Computed values

crystal & space group & system & theory & remark & mean atomic volume [A^3/atom] \\
\hline
Al$_4$BSb$_5$ & I$\bar{4}$m2 & - & PBEsol & - & 27 \\
SiSn & P6$_3$mc & - & GFN1-xTB (tight binding) & - & 28 \\
Ti$_2$Fe$_2$Rh$_2$GaAl & P$\bar{4}$m2 & - & HISS & - & 13 \\
Nb$_2$Ru$_5$ & R$\bar{3}$m & - & PET-OMAD-S (machine-learned potential) & - & 15 \\
neon & Fm$\bar{3}$m & - & rVV10 & doubtful: two programs disagree under rVV10 & 19 \\
WTa$_2$Al$_8$ & C2/m & -2% axial strain in the [001] direction & r2SCAN & - & 15 \\
YScN$_2$ & R$\bar{3}$m & - & TPSS & - & 13 \\
La$_2$YScO$_6$ & P2$_1$/c & (001) in-plane biaxial strain of +1.6% & r2SCAN & - & 15 \\
Zr2FeSi2 & C2/m & - & PET-OMat-S (machine-learned potential) & - & 16 \\
In$_3$GaTe$_2$S$_2$ & F222 & at 3 gigapascals & r2SCAN & doubtful: the k-mesh, or the interpolation on it, may be too coarse & 26 \\
CsK$_5$P$_2$ & P3m1 & - & PET-OMAD-S (machine-learned potential) & - & 36 \\
KYNb$_2$O$_6$ & I$\bar{4}$2m & - & SevenNet-l3i5 (machine-learned potential) & - & 13 \\
PdPtSi$_2$ & P4mm & -0.5% axial strain in the [100] direction & HSE03 & - & 14 \\
Sr$_2$WTiO$_6$ & C2/m & -1.6% axial strain in the [100] direction & HISS & - & 12 \\
UWB$_4$ & Cmmm & (001) in-plane biaxial strain of +2% & r2SCAN & doubtful & 11 \\
C$_{15}$H$_{10}$Se$_2$ & P$\bar{1}$ & - & r2SCAN+D3(BJ) & - & 11 \\